Task: estimate the HSE06 result for ZnCdS2 (100) in Pmn21 (5.9 Å thin film).
Answer: electron affinity 3.44 eV

Q: What does PBEsol give for a neutral missing Cu atom (v_Cu) in Cu2La2Mg in P4/mbm (supercell size: 30 atoms)?
A: The density of states within about 0.4 eV of the Fermi level is 0.955 states/eV per atom.

Q: What does HSE06 give for AgCaF3 in R3c?
A: The computed band gap is 4.36 eV.

Q: What does PET-OMat-S (machine-learned potential) give for a Te dopant on a S site (Te_S) in orthorhombic AgCNS (on 1 of 8 sublattice sites)?
A: The substitution energy is 0.69 eV.

Task: estimate the r2SCAN result for Ga3Mo3B in Imm2.
Answer: density of states within about 0.4 eV of the Fermi level 0.704 states/eV per atom

Q: What does r2SCAN give for PdNb in C2/m?
A: The energy of formation is -0.24 eV per atom.

Q: What does HSE06 give for the (110) surface of Co5Si in P4/mmm (7.3 Å film) (remark: doubtful: the cells may be in different spin or electronic states, so their differences needn't come from the stated change)?
A: The work function is 4.09 eV.

Task: estimate the r2SCAN result for an Al dopant on a Ta site (Al_Ta) in anti-CdI2-type tantalum hemicarbide (on 1 of 18 sublattice sites).
Answer: density of states within about 0.4 eV of the Fermi level 0.261 states/eV per atom

Q: What does r2SCAN give for Re substituting for Pd in L12 FePd3 in Pm-3m (1 in 24) (remark: doubtful: it includes the strain energy of another functional's geometry)?
A: The substitution energy is 1.38 eV.

Q: What does PBEsol give for a neutral missing Co atom (v_Co) in AlGaNi2Co2Ti2 in P-4m2 (32-atom host supercell, chemical potentials taken from the elemental phases)?
A: The defect formation energy is 0.92 eV.

Q: What does HSE06 give for AlB3As4 (11-20) in R3m (7.0 Å thin film)?
A: The computed band gap is 1.23 eV.

Task: estimate the LDA result for HgRbF2Br (110) in P21/m (7.8 Å thin film) (remark: doubtful: it includes the strain energy of another functional's geometry).
Answer: surface energy 0.25 J/m²

Task: estimate the r2SCAN result for Cu substituting for Mg in MgLa2PtO6 in P21/c (1 in 4).
Answer: net spin moment of the cell 1 μB and largest spin moment on one atom 0.635 μB

Task: estimate the PBEsol result for MnMg2Se3 (100) in Imm2 (6.3 Å thin film) (remark: not the ground state).
Answer: largest spin moment on one atom 4.245 μB

Task: estimate the r2SCAN result for CuIrS2 in P21/m (remark: doubtful: it includes the strain energy of another functional's geometry).
Answer: energy of formation -0.38 eV per atom

Q: What does rVV10 give for a two-dimensional crystal of MoWS2Te2 in Pm (1-layer-thick film)?
A: The computed band gap is 1.22 eV.

Task: estimate the HSE06 result for a Pb dopant on a Sb site (Pb_Sb) in BiNa2SbTe4 in P2/m (on 1 of 4 sublattice sites).
Answer: computed widest gap near the Fermi level 1.374 eV and computed gap between filled and empty levels 0.000 eV

Q: What does rVV10 give for Ag2TeI6 in P-31m (remark: without LO-TO splitting)?
A: The top optical phonon is 134 cm⁻¹.

Task: estimate the DD-r²SCANH result for a Lu dopant on a Sc site (Lu_Sc) in In2ScYN4 in C2/m (on 1 of 4 sublattice sites).
Answer: computed widest gap near the Fermi level 2.295 eV and computed gap between filled and empty levels 2.295 eV

Q: What does r2SCAN give for the (110) surface of Y2Nb2C3 in C2/m (9.7 Å film)?
A: The density of states within about 0.2 eV of the Fermi level is 0.468 states/eV per atom.

Q: What does PBEsol give for Pb4Sn4Se2Te3S3 in C2/m?
A: The elastic Debye temperature is 219.6 K.

Task: estimate the BEEF-vdW result for a Pt dopant on a Cu site (Pt_Cu) in stannite copper zinc germanium selenide in I-42m (on 1 of 8 sublattice sites) (remark: doubtful: it includes the strain energy of another functional's geometry).
Answer: substitution energy 1.17 eV

Task: estimate the r²SCAN-L result for Mn substituting for Co (next to 2 Co, 4 Cr and 6 Hf) in HfCrCo in Amm2 (1 in 12) (remark: doubtful: it includes the strain energy of another functional's geometry).
Answer: substitution energy 0.14 eV

Task: estimate the HSE06 result for a Sb dopant on a Ti site (Sb_Ti) in D019 trititanium aluminide (on 1 of 18 sublattice sites) (remark: doubtful: it includes the strain energy of another functional's geometry).
Answer: substitution energy -0.24 eV